Computed values

According to CCSD(T)//ωB97X-D3(BJ), the process e⁻ + GeCl(OH)2 → GeCl(OH)⁻ + OH (DEA, gas phase) (remark: not checked against measurements) has a thermochemical threshold at 0 K of 1.34 eV.
At the ωB97M-V//ωB97X-D3(BJ) level, the gas-phase dissociative ionization e⁻ + TaF4(OtBu) → TaF3(OtBu)⁺ + F + 2 e⁻ (remark: not checked against measurements) shows a thermochemical threshold at 0 K of 12.40 eV.
At the ωB97M-V//ωB97X-D3(BJ) level, the gas-phase ion-pair formation e⁻ + PtHMe3 → PtHMe2⁺ + CH3⁻ + e⁻ (remark: not checked against measurements) shows a thermochemical threshold at 0 K of 8.67 eV.
At the CCSD(T)//ωB97X-D3(BJ) level, electron-impact ion-pair formation from gas-phase CFCl2Br giving CFClBr⁺ and Cl⁻ (remark: not checked against measurements) shows a thermochemical threshold at 0 K of 7.75 eV.
According to PBE0-D3(BJ)//ωB97X-D3(BJ), the gas-phase electron-impact dissociative ionization e + Ir(OH)3 → Ir(OH)2⁺ + OH + 2e (remark: not checked against measurements; includes a large, rough spin-orbit shift) has a thermochemical threshold at 0 K of 11.85 eV.
According to PBE0-D3(BJ)//ωB97X-D3(BJ), the gas-phase dissociative ionization e⁻ + CoCp(OH2) → Co(OH2)⁺ + Cp + 2 e⁻ (remark: not checked against measurements) has a thermochemical threshold at 0 K of 9.52 eV.
According to ωB97M-V//ωB97X-D3(BJ), dissociative ionization of gas-phase PHF by electron impact to give PH⁺ + F + 2e⁻ (remark: not checked against measurements) has a thermochemical threshold at 0 K of 14.74 eV.
At the r2SCAN-D4//ωB97X-D3(BJ) level, the gas-phase ion-pair formation e⁻ + Ga(EtCp)Me → GaMe⁺ + EtCp⁻ + e⁻ (remark: not checked against measurements) shows a thermochemical threshold at 0 K of 7.43 eV.
According to PBE0-D3(BJ)//ωB97X-D3(BJ), the loss of Cl⁻ from RhCl(CO)3 on gas-phase electron attachment to leave neutral Rh(CO)3 (remark: not checked against measurements) has a thermochemical threshold at 0 K of 0.09 eV.
At the r2SCAN-D4//ωB97X-D3(BJ) level, the gas-phase dissociative electron attachment e⁻ + SiCl3(NMe2) → SiCl2(NMe2)⁻ + Cl (remark: not checked against measurements) shows a thermochemical threshold at 0 K of 2.53 eV.
At the PBE0-D3(BJ)//ωB97X-D3(BJ) level, the gas-phase dissociative ionization e⁻ + TeHPh → TePh + H⁺ + 2 e⁻ (remark: not checked against measurements) shows a thermochemical threshold at 0 K of 16.18 eV.
According to ωB97M-V//ωB97X-D3(BJ), electron-impact ion-pair formation from gas-phase BClBr2 giving BClBr⁺ and Br⁻ (remark: not checked against measurements) has a thermochemical threshold at 0 K of 8.13 eV.
According to r2SCAN-D4//ωB97X-D3(BJ), the gas-phase dissociative ionization e⁻ + SiMe2I2 → SiMe2I⁺ + I + 2 e⁻ (remark: not checked against measurements) has a thermochemical threshold at 0 K of 9.89 eV.
According to r2SCAN-D4//ωB97X-D3(BJ), electron-impact ion-pair formation from gas-phase SeO2Br giving SeO2⁺ and Br⁻ (remark: not checked against measurements) has a thermochemical threshold at 0 K of 8.70 eV.
According to B2GP-PLYP-D3(BJ)//ωB97X-D3(BJ), the gas-phase dissociative ionization e⁻ + GaMe3(AsH3) → GaMe2(AsH3)⁺ + CH3 + 2 e⁻ (remark: not checked against measurements) has a thermochemical threshold at 0 K of 8.42 eV.
According to PBE0-D3(BJ)//ωB97X-D3(BJ), the gas-phase dissociative ionization e⁻ + ZrF2(NMe2)2 → ZrF(NMe2)2⁺ + F + 2 e⁻ (remark: not checked against measurements) has a thermochemical threshold at 0 K of 12.37 eV.